First-principles data

According to HSE06 + SOC, holes in Ba2LaAg5S6 (space group C2/m) has a max. power factor/τ (T = 300 K) of 4.1 ×10¹⁰ W/(m K² s), a max. power factor/τ (T = 600 K) of 10 ×10¹⁰ W/(m K² s) and a max. power factor/τ (T = 900 K) of 18 ×10¹⁰ W/(m K² s).
At the HSE06 + SOC level, holes in ZrMoO5 (space group C2/c) shows a max. power factor/τ (T = 300 K) of 49 ×10¹⁰ W/(m K² s), a max. power factor/τ (T = 600 K) of 67 ×10¹⁰ W/(m K² s) and a max. power factor/τ (T = 900 K) of 74 ×10¹⁰ W/(m K² s).
According to r2SCAN, GaCr5Se8 (space group F-43m) (at 300 K) has a frequency below which phonons contribute 50% of κL in 100 nm grains of 59 cm^-1 and a frequency below which phonons contribute 90% of κL in 100 nm grains of 125 cm^-1.
According to HSE06, Ca3MoN3 (space group Cmcm) has an electronic part of the relative permittivity (εel) of 9.82, an index of refraction (n) of 3.13, an optical birefringence of 0.223, a below-gap reflectance of 0.266 and an electronic part of the polarisability (αel) of 20.3 Å³ per formula unit.
At the r2SCAN level, Ca2Mg2CuP3 (space group P63/mmc) (at 300 K) shows a cutoff frequency for 50% of the phonon heat transport of 87 cm^-1 and a cutoff frequency for 90% of the phonon heat transport of 184 cm^-1.
At the r2SCAN level, Cu2Mg7O9 (space group P-1) shows a high-frequency edge of the phonon DOS of 678 cm^-1, an ωLO,max at Γ of 678 cm^-1, an average phonon frequency of 371 cm^-1, a Debye temperature from the mean phonon frequency of 713 K, a widest phononic band gap of 0 cm^-1 and a zero-point energy of 69.1 meV per atom.
At the r2SCAN+U level, CrGeSbO6 (space group P42nm) shows a u_rms of O along c at 298 K of 0.057 Å and a square root of the mean-square displacement (MSD) of O along an axis normal to c at 298 K of 0.070 Å.
At the r2SCAN+U level, Y2MgMnO6 (space group P21/c) (at 300 K) shows a frequency below which phonons contribute 50% of κL in 100 nm grains of 90 cm^-1 and a frequency below which phonons contribute 90% of κL in 100 nm grains of 289 cm^-1.